When C on O's site next to N on O's site in β-Ga2O3 [C2/m] is calculated with PBE0 (remark: the host may rearrange around C_O(+2)), the Eb (C_O[2+] + N_O[-] → (C_O–N_O)[+], isolated defects minus complex) is 2.72 eV.

When a molybdenum–vacancy defect pair (Mo_In–V_In) in cubic In2O3 is calculated with HSE06 hybrid DFT, the Eb (EF at midgap, isolated defects minus complex) is 1.51 eV, the Eb (EF at the CBM, isolated defects minus complex) is 2.58 eV and the Eb (neutral defects, isolated defects minus complex) is 4.13 eV.